Simulation summary

Formula & Space group & System & Theory & Surface energy [J/m²] \\
\hline
Zr$_3$Ru & #123 & (103) surface plane & r2SCAN meta-GGA & 1.81 \\
Sc$_2$Rh$_3$In & #164 & (10$\bar{1}$3) surface plane & r2SCAN meta-GGA & 1.76 \\
ordered Mg$_{0.5}$Zn$_{0.5}$Ga & #123 & (110) surface plane & r2SCAN meta-GGA & 0.66 \\
Ca$_2$O$_6$RuSc & P2$_1$/c & (10$\bar{1}$)-oriented surface & r2SCAN meta-GGA & 1.46 \\
SrCu4As2 & R-3m & (11-20) surface & r2SCAN+rVV10 & 1.03 \\
BiNiTe & #198 & (110) surface plane, without spin polarization & r2SCAN+rVV10 & 0.75 \\
MoCr$_3$ & #63 & (111) surface plane & r2SCAN meta-GGA & 2.89 \\
Ag$_2$Te$_3$ & #43 & (100) surface plane & r2SCAN+rVV10 & 0.26 \\